compound & symmetry & case & functional & remark & result & measured \\
\hline
NiScBN & P4/nmm & - & r2SCAN & - & volume 10.0 Å³/atom & - \\
TiRuIrGa & F-43m & - & r2SCAN & - & density 12.19 g/cm³; energy above competing phases -106 meV/atom; cohesive energy 6.12 eV/atom & - \\
Cd₃Hg₂Au₄ & I4/mmm & - & r2SCAN & - & shear modulus 4 GPa; Young's modulus 12 GPa & - \\
HfSrTeO₆ & P312 & - & r2SCAN & - & net moment 0.00 μB/atom & - \\
Li7SrCo10Al12 & Amm2 & - & r2SCAN & - & density 3.93 g/cm³; energy above competing phases 41 meV/atom; cohesive energy 3.79 eV/atom; states at Fermi level 0.32 per eV per atom & - \\
In₂SiTe & I-42d & (101) slab & r2SCAN+rVV10 & - & surface energy 0.71 J/m2 & - \\
Y7NiPd2 & Cmc21 & - & BEEF-vdW & the magnetic order is undecided & net moment 0.15 μB/atom & - \\
HfMgGd₂Rb₄O₈ & Cmcm & - & r2SCAN+U ΔSCF, scaled to measurement & - & estimated energy of Ce³⁺'s lowest 4f-5d absorption 2.07 eV & - \\
Ni5Zn4Ge2 & Immm & (116) surface & RPBE & on (116), O next to Zn, H to Ge and Ni & barrier to splitting gaseous H2O in RPBE 0.65 eV; barrier to splitting adsorbed H2O in RPBE 0.84 eV; transition-state energy for splitting H2O in RPBE 0.65 eV & - \\
Mg2Ta2Mo3Si2N10 & C2/m & - & r2SCAN & - & volume 10.2 Å³/atom & - \\
LiYMg6 & P-43m & interstitial H & r2SCAN & - & binding energy of one added H atom 1.11 eV; volume that one added H atom takes up 1.2 Å³; change of the cell's net moment with one H atom added -2.65 μB & - \\
Ga₂₄Pt₉La₄ & C2/m & (112) slab & r2SCAN & - & surface energy 1.23 J/m2 & - \\
Sn₂ZrO₄ & P2₁/c & - & HSE06 & - & calculated least direct gap 1.34 eV & - \\
CdNi₃B₂ & C2/m & - & r2SCAN & - & net moment 0.00 μB/atom & - \\
LuCaLi₃SiN₄ & C2/m & - & r2SCAN & - & shear modulus 105 GPa; Young's modulus 245 GPa & - \\
HfMgO₃ & Pnma & - & r2SCAN & - & density 7.39 g/cm³; energy above competing phases 108 meV/atom; cohesive energy 6.68 eV/atom & - \\
C49-TiSi₂ & - & (131) slab & r2SCAN & - & work function 4.49 eV & TiSi2 (Fddd): work function = 4 eV (approximate mid-value of reported values) \\
Pb₈LiK₇O₁₂ & P1 & - & G0W0 with spin-orbit coupling & - & calculated band gap 2.59 eV & - \\
WAgO₃ & Pm-3m & - & r2SCANh & - & density 9.62 g/cm³; energy above competing phases 243 meV/atom & - \\
Nb₆Li₅CsO₁₂ & P-3 & - & r2SCAN & - & net moment 0.00 μB/atom & - \\
BiAgP₂S₆ & P2₁ & - & r2SCAN+rVV10 & - & net moment 0.00 μB/atom & - \\
GdGe₃₉SbTe₈Se₃₁ & P1 & - & r2SCAN & - & volume 25.9 Å³/atom & - \\
HfGe2 & Cmcm & face: (0 1 0), rich: Ge & r2SCAN & - & surface energy of the lowest termination of (010) at the Ge-rich limit 1.06 J/m²; work function of the lowest termination of (010) at the Ge-rich limit 5.16 eV & - \\
HfSc₈B₁₂N₂F & P-3m1 & - & PBEsol & - & energy of formation -1.25 eV/atom & - \\